First-principles data

## Al substituting for Ni at the Σ7 (321)[-111] symmetric tilt grain boundary in CsCl-type NiAl, substituting on the most open Ni site, one antisite atom per 0.92 nm²
DFT (r2SCAN) results
remark: not checked against measurements
segregation energy relative to a substitutional site in bulk NiAl (negative = favorable segregation): -0.89 eV